First-principles data

crystal	space group	system	method	remark	result
SrAg2GeTe4(0 1 0) surface	I222, No. 23	-	DFT (r2SCAN)	on (010), next to Ag, Sr and Te	barrier to splitting adsorbed H2 in r2SCAN 1.51 eV; barrier to splitting gaseous H2 in r2SCAN 1.45 eV; energy of H2's fragments side by side in r2SCAN 1.33 eV; transition-state energy for splitting H2 in r2SCAN 1.45 eV
Cu2CdGeTe3Se(0 1 0) surface	Cm, No. 8	-	DFT (r2SCAN)	on (010), next to Cu	barrier to splitting adsorbed H2 in r2SCAN 0.66 eV; barrier to splitting gaseous H2 in r2SCAN 0.589 eV; transition-state energy for splitting H2 in r2SCAN 0.59 eV
D022 hafnium trialuminide(1 1 2) surface	-	-	DFT (r2SCAN)	on (112), next to Hf	barrier to splitting adsorbed H2 in r2SCAN 0.29 eV; transition-state energy for splitting H2 in r2SCAN -0.27 eV
RhCu6(0001) surface	R-3m, No. 166	-	DFT (r2SCAN)	on (0001), next to Cu	barrier to splitting adsorbed H2 in r2SCAN 0.71 eV; barrier to splitting gaseous H2 in r2SCAN 0.333 eV; energy of H2's fragments side by side in r2SCAN 0.09 eV; transition-state energy for splitting H2 in r2SCAN 0.33 eV
CeTiGe(0 0 1) surface	I4/mmm, No. 139	-	DFT (r2SCAN)	on (001), next to Ce and Ge	barrier to splitting adsorbed H2 in r2SCAN 0.30 eV; transition-state energy for splitting H2 in r2SCAN -0.21 eV
La3Pt4Zn4(0 1 1) surface	Immm, No. 71	-	DFT (r2SCAN)	on (011), next to La and Pt	barrier to splitting adsorbed H2 in r2SCAN 0.18 eV; barrier to splitting gaseous H2 in r2SCAN 0.09 eV; energy of H2's fragments side by side in r2SCAN -0.63 eV; transition-state energy for splitting H2 in r2SCAN 0.09 eV
Sc4O5	I4/m	(130) surface	DFT (r2SCAN)	on (130), next to Sc	barrier to splitting adsorbed H2 in r2SCAN 0.09 eV; transition-state energy for splitting H2 in r2SCAN -0.07 eV; energy of H2's fragments side by side in r2SCAN -1.22 eV
SrLa7Cu4Sn4O24(1 0 -1) surface	Pm, No. 6	-	DFT (r2SCAN)	on the first side of (10−1), next to Cu and O	barrier to splitting adsorbed H2 in r2SCAN 0.46 eV; barrier to splitting gaseous H2 in r2SCAN 0.338 eV; transition-state energy for splitting H2 in r2SCAN 0.34 eV
Zr4CN	I41md	(310) surface	DFT (r2SCAN)	on (310), next to Zr	barrier to splitting adsorbed H2 in r2SCAN 0.03 eV; energy of H2's fragments side by side in r2SCAN -1.23 eV
Zn2SeS(1 1 2) surface	P-4m2, No. 115	-	DFT (r2SCAN)	on (112), nearest to S and Zn	barrier to splitting adsorbed H2 in r2SCAN 1.24 eV; barrier to splitting gaseous H2 in r2SCAN 1.174 eV; energy of H2's fragments side by side in r2SCAN 0.78 eV; transition-state energy for splitting H2 in r2SCAN 1.17 eV
LaNiSn2	Cmcm	(131) surface	DFT (r2SCAN)	on (131), next to Ni	barrier to splitting adsorbed H2 in r2SCAN 0.20 eV; transition-state energy for splitting H2 in r2SCAN -0.14 eV
W2CoB2	Immm	(112) surface	DFT (r2SCAN)	on (112), next to W	barrier to splitting adsorbed H2 in r2SCAN 0.07 eV; energy of H2's fragments side by side in r2SCAN -0.84 eV; transition-state energy for splitting H2 in r2SCAN -0.53 eV
CuCo2S4	Fd-3m	(100) surface	DFT (r2SCAN)	on (100), next to Co and S	barrier to splitting adsorbed H2 in r2SCAN 0.71 eV; barrier to splitting gaseous H2 in r2SCAN 0.491 eV; energy of H2's fragments side by side in r2SCAN 0.02 eV; transition-state energy for splitting H2 in r2SCAN 0.49 eV
Ti3O3N2(1 1 0) surface	Cmcm, No. 63	-	DFT (r2SCAN)	on (110), next to N and Ti	barrier to splitting adsorbed H2 in r2SCAN 0.73 eV; barrier to splitting gaseous H2 in r2SCAN 0.619 eV; energy of H2's fragments side by side in r2SCAN -0.05 eV; transition-state energy for splitting H2 in r2SCAN 0.62 eV
La2ZnBi4(1 1 2) surface	P-4m2, No. 115	-	DFT (r2SCAN)	on (112), next to Bi, La and Zn	barrier to splitting adsorbed H2 in r2SCAN 0.76 eV; barrier to splitting gaseous H2 in r2SCAN 0.606 eV; energy of H2's fragments side by side in r2SCAN 0.31 eV; transition-state energy for splitting H2 in r2SCAN 0.61 eV
Ag3SbSe3(11-20) surface	R3c, No. 161	-	DFT (r2SCAN)	on (11−20), next to Ag and Se	barrier to splitting adsorbed H2 in r2SCAN 1.39 eV; barrier to splitting gaseous H2 in r2SCAN 1.304 eV; energy of H2's fragments side by side in r2SCAN 0.66 eV; transition-state energy for splitting H2 in r2SCAN 1.30 eV
Ag2HgSnSeS3(0 1 0) surface	Cm, No. 8	-	DFT (r2SCAN)	on (010), next to Hg and S	barrier to splitting adsorbed H2 in r2SCAN 0.89 eV; barrier to splitting gaseous H2 in r2SCAN 0.826 eV; transition-state energy for splitting H2 in r2SCAN 0.83 eV
rock-salt YAs	Fm-3m	(100) surface	DFT (r2SCAN)	on (100), next to As and Y	barrier to splitting adsorbed H2 in r2SCAN 1.92 eV; barrier to splitting gaseous H2 in r2SCAN 1.787 eV; transition-state energy for splitting H2 in r2SCAN 1.79 eV
MgZnSi2P4(1 0 0) surface	I-4, No. 82	-	DFT (r2SCAN)	on (100), next to Mg	barrier to splitting adsorbed H2 in r2SCAN 0.64 eV; transition-state energy for splitting H2 in r2SCAN 0.52 eV
La3PI3(1 0 0) surface	I4132, No. 214	-	DFT (r2SCAN)	on (100), next to La	barrier to splitting adsorbed H2 in r2SCAN 0.58 eV; barrier to splitting gaseous H2 in r2SCAN 0.42 eV; energy of H2's fragments side by side in r2SCAN -0.75 eV; transition-state energy for splitting H2 in r2SCAN 0.42 eV
chalcopyrite silver indium disulfide(1 1 0) surface	-	-	DFT (r2SCAN)	on (110), next to In and S	barrier to splitting adsorbed H2 in r2SCAN 1.03 eV; barrier to splitting gaseous H2 in r2SCAN 0.963 eV; energy of H2's fragments side by side in r2SCAN -0.14 eV; transition-state energy for splitting H2 in r2SCAN 0.96 eV
Ga5P3Te3(0 1 0) surface	Pmm2, No. 25	-	DFT (r2SCAN)	on the GaTe side of (010), nearest to Ga	barrier to splitting adsorbed H2 in r2SCAN 0.39 eV; barrier to splitting gaseous H2 in r2SCAN 0.332 eV; transition-state energy for splitting H2 in r2SCAN 0.33 eV
PbLa3I3(1 0 0) surface	I4132, No. 214	-	DFT (r2SCAN)	on (100), next to La	barrier to splitting adsorbed H2 in r2SCAN 0.66 eV; barrier to splitting gaseous H2 in r2SCAN 0.435 eV; energy of H2's fragments side by side in r2SCAN -0.20 eV; transition-state energy for splitting H2 in r2SCAN 0.44 eV
Sr2Co4GaSi3(0 0 1) surface	P4mm, No. 99	-	DFT (r2SCAN)	on the Sr side of (001), next to Sr	barrier to splitting adsorbed H2 in r2SCAN 0.31 eV; barrier to splitting gaseous H2 in r2SCAN 0.2 eV; transition-state energy for splitting H2 in r2SCAN 0.20 eV
YRh4Ge2	Pnma	(410) surface	DFT (r2SCAN)	on (410), next to Rh	barrier to splitting adsorbed H2 in r2SCAN 0.00 eV; energy of H2's fragments side by side in r2SCAN -0.87 eV; transition-state energy for splitting H2 in r2SCAN -0.47 eV
chalcopyrite BeSiAs2	I-42d	(110) surface	DFT (r2SCAN)	on (110), nearest to As and Si	barrier to splitting adsorbed H2 in r2SCAN 0.50 eV; barrier to splitting gaseous H2 in r2SCAN 0.444 eV; transition-state energy for splitting H2 in r2SCAN 0.44 eV
Cu2As2O7 (copper diarsenate)	C2/m, No. 12	(1 1 0) surface plane	DFT (r2SCAN)	on (110), next to Cu and O	barrier to splitting adsorbed H2 in r2SCAN 0.68 eV; barrier to splitting gaseous H2 in r2SCAN 0.531 eV; energy of H2's fragments side by side in r2SCAN 0.24 eV; transition-state energy for splitting H2 in r2SCAN 0.53 eV
Y2GaAs(0 1 0) surface	Cmcm, No. 63	-	DFT (r2SCAN)	on the Y side of (010), next to Ga and Y	barrier to splitting adsorbed H2 in r2SCAN 0.12 eV; barrier to splitting gaseous H2 in r2SCAN 0.003 eV; energy of H2's fragments side by side in r2SCAN -0.31 eV; transition-state energy for splitting H2 in r2SCAN 0.00 eV
Y2CSe(10-14) surface	R-3m, No. 166	-	DFT (r2SCAN)	on (10−14), next to Y	barrier to splitting adsorbed H2 in r2SCAN 0.29 eV; barrier to splitting gaseous H2 in r2SCAN 0.157 eV; transition-state energy for splitting H2 in r2SCAN 0.16 eV
Ba2SiTe4(1 0 -1) surface	P21/m, No. 11	-	DFT (r2SCAN)	on (10−1), next to Ba and Te	barrier to splitting adsorbed H2 in r2SCAN 2.66 eV; barrier to splitting gaseous H2 in r2SCAN 2.589 eV; energy of H2's fragments side by side in r2SCAN 2.07 eV; transition-state energy for splitting H2 in r2SCAN 2.59 eV
Y5ZrN6(1 3 1) surface	C2/m, No. 12	-	DFT (r2SCAN)	on (131), next to N and Y	barrier to splitting adsorbed H2 in r2SCAN 0.37 eV; barrier to splitting gaseous H2 in r2SCAN 0.257 eV; energy of H2's fragments side by side in r2SCAN -0.11 eV; transition-state energy for splitting H2 in r2SCAN 0.26 eV
Zr4Zn2O(3 1 -1) surface	C2/m, No. 12	-	DFT (r2SCAN)	on (31−1), next to Zr	barrier to splitting adsorbed H2 in r2SCAN 0.06 eV; energy of H2's fragments side by side in r2SCAN -2.00 eV; transition-state energy for splitting H2 in r2SCAN -0.40 eV